Calculated properties

gaseous Hf(EtCp)(NMe2)2, name: bis(dimethylamido)(ethylcyclopentadienyl)hafnium / ωB97M-V//ωB97X-D3(BJ) (remark: not checked against measurements; more diffuse functions might bind the anion more) / adiabatic electron affinity (EA_a) 0.02 eV / VDE (anion) 0.11 eV
free-standing α-Al₂O₃ in the corundum structure (R-3c, (10-10) slab, thickness = 13 cation layers), indexed on a 4.8 × 4.8 × 13.0 Å cell, bare / r²SCAN+rVV10 (remark: not checked against measurements) / average bond distance in metal layer 7 counting inward from the surface (mean of top and bottom) 1.897 Å
CH₃ adlayer on the Si-terminated Mo₅Si₃(110) surface, 1.01 nm² cell / r²SCAN+rVV10//rev-vdW-DF2 (remark: not checked against measurements) / E_ads per adsorbate at 1.0 nm⁻² (average, negative = bound) -2.26 eV / E_ads per adsorbate at 3.0 nm⁻² (average, negative = bound) -2.25 eV / E_ads per adsorbate at 6.0 nm⁻² (average, negative = bound) -2.23 eV / E_ads per adsorbate at 7.0 nm⁻² (average, negative = bound) -2.17 eV / E_ads per adsorbate at 9.0 nm⁻² (average, negative = bound) -2.05 eV / E_ads per adsorbate at 9.9 nm⁻² (average, negative = bound) -1.90 eV
Heusler Cu₂HfAl (Fm-3m) / r²SCAN + SOC (remark: not checked against measurements) / ballistic-limit conductance per cross-sectional area, current crossing the (001) plane 0.589 ×10¹⁵ S/m² / ballistic-limit conductance per cross-sectional area, current crossing the (110) plane 0.629 ×10¹⁵ S/m² / ballistic-limit conductance per cross-sectional area, current crossing the (111) plane 0.673 ×10¹⁵ S/m² / mean ballistic G/A, averaged over all planes 0.634 ×10¹⁵ S/m²
In₂O₃ in the amorphous phase, O atom (bonded to 4 In; 2.60 Å from the defect) at interstitial H (charge +1; as a hydroxyl; nearest metals In at 2.5 Å, In at 2.6 Å, In at 2.9 Å, In at 3.1 Å and In at 3.3 Å) / r2SCAN (remark: such values missed their lab check; a learned potential made the glass; the structure isn't a minimum in HSE06) / ¹⁷O quadrupole coupling C_Q (eQV_zz/h) -2.42 MHz / asymmetry parameter of the nuclear quadrupole interaction 0.68
Si₂Cl₆ adsorbed at the Ni-terminated (100) face of δ-Ni₂Si, with axes b < a < c / rev-vdW-DF2 / nearest-neighbour Cl_ads–Ni_surf distance 2.32 Å / r_max(Cl–Si), adsorbate-internal bonds 2.09 Å / Si-Si bond length of the adsorbed species 2.37 Å
β-Si₃N₄(0001) surface terminated with 6.0 F and 6.0 NH per nm², ligand transfer F* + HCl → Cl* + HF, which hands Cl to a top Si atom (originally bonded to 3 N and 1 F), 1.50 nm² cell / rev-vdW-DF2//r²SCAN+rVV10 (remark: not checked against measurements) / adsorption energy before reaction (negative if bound) -0.22 eV / reaction energy from the separated reactants to the separated products 0.58 eV / energy change from the separated reactants to the products as adsorbed, desorption not included 0.37 eV / desorption energy of the product molecule 0.21 eV
In-Ga-Zn oxide (amorphous, 2:1:1 metal atomic ratio), O atom (neighbours Ga at 1.82 Å (which has 4 O), In at 2.10 Å (5 O), In at 2.17 Å (6 O)), defect-free, quenched sample 5 / HSE06 ΔSCF on r²SCAN geometries (remark: not checked against measurements; a learned potential made the glass) / O 1s binding energy relative to the average for oxygen in the defect-free film 0.09 eV
alpha-quartz SiO2 (P3221), P on Si's site, charge 0, spin 1/2, about C2 symmetry, nucleus: Si with 4 O at 1.60 to 1.62 Å, 4.5 Å from the atom with the most spin, mean of 2 alike / HSE06 (remark: this charge is never the stable one) / Voronoi spin population of the atom 0.000 electrons
gas-phase dissociative ionization e⁻ + SiCpH → SiCp + H⁺ + 2 e⁻ / B2GP-PLYP-D3(BJ)//ωB97X-D3(BJ) (remark: not checked against measurements) / thermodynamic threshold (T = 0 K) 16.64 eV
clean Ir(111) surface, I atom (bonded to Si, and to Ir of the surface; one of 2 alike) of intact adsorbed SiH2I2, coverage 0.98 per nm² / r²SCAN ΔSCF on r²SCAN+rVV10 geometries (remark: its lab check passed, but had no case like this; at best metastable, as a reacted form is lower) / binding energy of the I 3d5/2 photoemission line (zero at the Fermi level, calibrated using one measured line) 620.53 eV
amorphous In-Ga-Zn oxide (In:Ga:Zn = 2:1:2), O atom (neighbours In at 2.03 Å (which has 4 O), In at 2.12 Å (5 O), In at 2.25 Å (5 O), In at 2.30 Å (6 O); 1.85 Å from the defect) at an O vacancy (charge +2; the missing O was bonded to 2 In and 1 Zn; nearest metals In at 2.3 Å, In at 2.4 Å, Zn at 2.8 Å, In at 2.8 Å and In at 3.1 Å) / HSE06 ΔSCF on r²SCAN geometries (remark: not checked against measurements; a learned potential made the glass; without the cell's charged background, about 0.2 eV higher per unit of positive charge) / O 1s binding energy relative to the average for oxygen in the defect-free film 0.73 eV
F interstitial at the coincidence-site-lattice interface between Al₃Sc(111) and O-terminated α-SiO₂(0001) (quartz), one solute atom per 0.87 nm², matched at 3:4 surface cells, rotated by 30°, SiO2 strained by 1.7% and 1.7% / r2SCAN (remark: not checked against measurements; an idealized interface, with no sites tried inside the SiO2; the partner has distorted; a lower structure may exist; the conductor would break within itself first; the fracture surfaces are metastable; the bare oxygen-rich face may have a lower form) / free-surface segregation energy (interstitial, bulk Al₃Sc reference, solute on the Al₃Sc fracture face, negative = binding) -3.26 eV
monoclinic HfO₂, yttrium substituting for hafnium, charge 0, spin 1/2, about C1 symmetry / r²SCAN on HSE06 geometries (remark: a lower, rearranged state exists) / net spin magnetization summed over all Hf sites -0.05 electrons / net spin magnetization summed over all O sites 1.05 electrons / net spin magnetization summed over all Y sites -0.01 electrons
dissociation of SFBr into SBr and F in the gas phase / PBE0-D3(BJ)//ωB97X-D3(BJ) (remark: not checked against measurements) / bond dissociation energy at 0 K 3.35 eV
heavily doped Ge (Fd-3m) with As substituting for 1.56% of the host atoms (6.8×10²⁰ cm⁻³), periodic array of neutral dopants, at the undoped r2SCAN lattice, no spin-orbit coupling, conduction band edge taken at L / r2SCAN (remark: the same calculation in HSE06 missed its lab check; the sampled k-points may miss some valleys) / Fermi energy measured from the top of the valence band 0.805 eV / doping-induced increase in optical bandgap 0.451 eV / electron optical effective mass 0.174 m_0 / Drude plasma frequency 2.33 eV
the gas-phase reaction BiH2(OMe) → BiH2 + OMe / PBE0-D3(BJ) / interatomic distance from bismuth to the oxygen atom of the leaving ligand in the reactant 2.064 Å / total Wiberg-Mayer bond order to the leaving ligand 0.76 / relaxed force constant of the bond that breaks 270 N/m / Bader charge of the leaving ligand in the reactant -0.59 e / electronic bond dissociation energy without fragment relaxation 245 kJ mol⁻¹
gaseous CuCp(NH3), name: ammine(cyclopentadienyl)copper / ωB97X-D3(BJ) / zero-point energy 3.298 eV
gas-phase reaction Pt(CH3)3Cp → Pt(cyclo[CCHCHCHCH])(CH3)2 + CH4 / PBE0-D3(BJ) (remark: not checked against measurements) / enthalpy of reaction at 298 K 168.2 kJ mol⁻¹ / reaction entropy ΔS at T = 298 K and p = 1 bar 143 J/(mol K)
gaseous Mo(allyl)2⁻, quartet, anion of: bis(allyl)molybdenum / ωB97X-D3(BJ) (remark: a ground state's spin is unsure) / stockholder (Hirshfeld) charge on Mo 0.24 e / Hirshfeld charge on each allyl ligand -0.62 e / Hirshfeld spin on Mo 2.71 / Hirshfeld spin population on each allyl ligand 0.15
molecular O₂ trapped interstitially in an amorphous In/Ga/Zn oxide, In:Ga:Zn = 1:4:1, at a site beside a void where it rests at charge 0 as a triplet O2 molecule, with O bonded to no metal, and O bonded to no metal, Fermi level at the conduction band minimum, against O2 gas / r2SCAN (remark: a learned potential made the glass; not checked against measurements, and a related check on crystals missed; without dispersion; one site in one model) / energy required to form the defect in charge state 0 0.24 eV / energy required to form the defect in charge state -1 0.37 eV / energy required to form the defect in charge state -2 -0.32 eV
low-density non-crystalline InGaZnO₄ (mass density 5.53 g/cm³), In atom (bonded to 5 O; 3.48 Å from the defect) at interstitial H (charge +1; as a hydroxyl; nearest metals In at 2.5 Å, Zn at 2.6 Å, In at 2.6 Å, Zn at 2.7 Å and Ga at 2.9 Å) / LAK on r²SCAN geometries (remark: such values missed their lab check, which had only other elements; a learned potential made the glass; includes a lasting rearrangement of the glass) / ¹¹⁵In nuclear quadrupole coupling constant (C_Q) 158 MHz
bare Co(0001) surface, ordered monolayer of the phosphonic acid C2H7O3P (R-PO(OH)2 → RPO3H* + ½ H2, R = ethyl), 3.17 molecules per nm², 1 per cell / rev-vdW-DF2 (remark: not checked against measurements) / reaction energy per molecule relative to the uncoated surface and gas-phase molecules (negative = favorable) -1.74 eV / area-normalised energy of reaction between the uncoated substrate and the vapour (negative when exothermic) -5.5 eV/nm² / Φ_bare 5.23 eV
O vacancy near the SiO₂/strained-Si₀.₇₅Ge₀.₂₅(001) interface, strain set by Si, 0.9 Å into the Si0.75Ge0.25 from interface 1, total charge 0, reaction: Si-Si + H2 → Si-H + H-Si / r²SCAN+rVV10 (remark: one path at one site in one model; not checked against measurements) / reverse activation energy 2.01 eV